crystal, space group, functional, density of states at the Fermi level [per eV per atom]
tetragonal La₂YMgO, #123, r2SCAN+rVV10, 0.85
La4Cd3In, R-3m, r²SCAN, 0.94